Simulation summary

HISS gives a Cu dopant on a Hf site (CuHf) in monoclinic HfO2 (total magnetic moment 1 μB for q = 0 and 2 μB for q = -1, metastable configuration at q = -1) (remark: the same atoms are lower as another defect; such values missed their lab check) a photoluminescence linewidth at 0 K for recombination of a conduction-band electron with the defect in charge state 0 of 0.61 eV.

r²SCAN predicts that a Ca dopant on a Si site (CaSi) in 4H-SiC (P63mc, hexagonal) (at the k site of Si, total magnetic moment 1 μ_B for q = +1 and 2 μ_B for q = 0) (remark: the spin is unsure; may be a broken-symmetry spin state; such values missed their lab check) has a photoluminescence linewidth at 0 K for recombination of a conduction-band electron with the defect in charge state +1 of 0.28 eV.